formula, space group, case, theory, remark, result, experiment
As2 Hf1 Mn1 O8, "I-4m2, no. 119", "neutral O vacancy (V_{O}) (2-fold site), 36-atom cell", HSE06, not the ground state, calculated widest gap near the Fermi level 3.590 eV; calculated gap between filled and empty levels 3.590 eV; net spin moment of the cell 15 μB; largest spin moment on one atom 4.472 μB, -
ScInO, R-3m, "(10-11) surface, 5.9 Å film", MACE-MPA-0 (machine-learned potential), -, surface energy 0.60 J/m2, -
Co1 Ni3 Pd1, "Cm, no. 8", -, r2SCAN, -, shortest distance between two atoms 2.430 Å, -
Al2 O1 S5 Si2, "Cm, no. 8", -, BEEF-vdW, -, calculated band gap 2.13 eV, -
Mo2IrNiGe2, P-4m2, -, r2SCAN+rVV10, -, formation energy -0.05 eV/atom, -
Al2 Mo1 Ti3, "P-3m1, no. 164", "(11-20) face, 8.9 Å film", v2-sregTM, -, work function 4.64 eV, -
O3 Si1 Zn1, "R3m, no. 160", "(11-20) face, 7.8 Å film", HSE06, -, calculated band gap 4.62 eV, -
As1 Cl1 Te1, "P3m1, no. 156", "atomically thin sheet, 1 layer", HSE06+BSE, -, binding energy of the lowest direct exciton 0.515 eV; energy of the lowest bright exciton 2.244 eV, -
As2 Cd1, "Pna2_1, no. 33", -, HSE06, -, calculated widest gap near the Fermi level 1.635 eV; calculated gap between filled and empty levels 1.635 eV, "As2 Cd1 (tetragonal, I4122): band gap 1.0 eV"
Au3 Cu2 Pd3, "Immm, no. 71", "(100) face, 7.8 Å film", EAM (force field), -, surface energy 1.40 J/m2, -
Sc3 Se2 Si1, "Immm, no. 71", "(010) face, 10.8 Å film", r2SCAN+D3(BJ)-ATM+SOC, -, work function 3.50 eV, -
Ca1 Ga4 Ni1 Pd2, "R-3m, no. 166", "Pt atom occupying a Pd lattice site (Pt_{Pd}), 1 in 8", HSE06, -, density of states within about 0.4 eV of the Fermi level 0.308 states/eV per atom, -
Si4 Ta3 Ti3, "C2, no. 5", "In atom occupying a Si lattice site (In_{Si}) (site 3 of 3), 1 in 12", PBEsol, -, substitution energy 2.72 eV, -
SrAlSiH, P3m1, "(11-20) surface, 16.8 Å film", LDA, -, electron affinity 3.58 eV, -
AgSn2GeAs4, I-42m, "neutral Ge-on-Sn antisite, 32-atom cell, from the pure elements", r2SCAN, -, formation energy 0.20 eV, -
Br1 I1 O2 Y2, "P4mm, no. 99", "atomically thin sheet, 1 layer", rVV10, doubtful, electron affinity 2.97 eV, -
Ir1 Na1 S2, "P-3m1, no. 164", -, PET-MAD-S 1.6+D3(BJ) (machine-learned potential), -, lowest optical phonon at the zone centre (negative if imaginary) 150.1 cm⁻¹, -
Au1 Ge1 La1 Sr1, "F-43m, no. 216", "Al atom occupying a Ge lattice site (Al_{Ge}), 1 in 8", r2SCAN+SOC, -, density of states within about 0.4 eV of the Fermi level 0.299 states/eV per atom, -
Ga2AlB2As5, R3m, -, PET-OMAD-S (machine-learned potential), without LO-TO splitting, highest zone-center phonon frequency 642 cm-1, -
SrIr2In2, P4/nmm, -, r2SCAN, -, formation energy -0.34 eV/atom, -
Li1 Lu1 S1 Se1, "P1, no. 1", -, PBEsol, -, hole mass (harmonic mean over directions) 0.620 m_e; shear modulus (Hill average) 33.09 GPa; Young's modulus (Hill average) 81.52 GPa; highest zone-centre vibration of the computed cell 287.6 cm⁻¹; energy of mixing from LiLuS2 and LiLuSe2 in the R-3m structure 5.979 meV/atom; Poisson's ratio (Hill average) 0.232, -
Sc3PdAg2, P4/mmm, "neutral Pd-on-Sc antisite (14-fold site), 24-atom cell", HSE06, -, density of states within about 0.4 eV of the Fermi level 0.563 states/eV per atom, -
Fr1 I3 Zn1, "Cmc2_1, no. 36", "(110) face, 14.5 Å film", TASK, -, electron affinity 1.14 eV, -
Au1 In1, "Cmcm, no. 63", -, OFR2, -, density of states within about 0.2 eV of the Fermi level 0.306 states/eV per atom; mean Fermi velocity 11.13 10⁵ m/s, -
Li2 O1, "Pnma, no. 62", "Cd atom occupying a Li lattice site (Cd_{Li}) (3-fold site), 1 in 32", HSE06, -, lattice constant a 5.174 Å; lattice constant b 3.164 Å; lattice constant c 5.891 Å; mean distance from the doped site to its 3 nearest neighbours 2.335 Å; change in volume per atom 6.615 %, -
ilmenite-type CuVO3, R-3, -, AM05, doubtful: it includes the strain energy of another functional's geometry, formation energy -1.87 eV/atom, -
Ca3 Cu2 P4 Zn2, "P-3m1, no. 164", "neutral Zn-on-P antisite (Zn_{P}) (4-fold site), 44-atom cell", r2SCAN, -, largest spin moment on one atom 0.095 μB, -
Mo3 Se8 Ta1, "Pmm2, no. 25", -, HSEsol, -, density of states within about 0.4 eV of the Fermi level 0.227 states/eV per atom, -
Ge1 Sb1 Te3, "R-3, no. 148", "atomically thin sheet, 2 layers", HSE06+D3, -, electron affinity 4.13 eV, -
Mg4 Pd1 Pt2 Zn1, "C2/m, no. 12", -, HSE06, -, calculated band gap 0.00 eV, -
Cu2 Pd1, "I4/mmm, no. 139", "(001) face, 17.8 Å film", HSE06, doubtful, work function 4.33 eV, -
Si1 Sn1, "Pmm2, no. 25", "neutral Si vacancy (V_{Si}) (site 3 of 6), 24-atom cell, Si-rich", N12, doubtful: a label or description may not fit the structure that was computed, formation energy 0.30 eV, -